compound & symmetry & system & theory & result \\
\hline
Hf2ZrS6 & R-3 & sheet, 2 layers & LDA & cleavage energy 0.30 J m⁻² \\
lautite (CuAsS) & - & Si_As, 1/8 substitution & r2SCAN & density of states N(E) averaged over approximately E_F ± 0.4 eV 0.187 states/eV per atom \\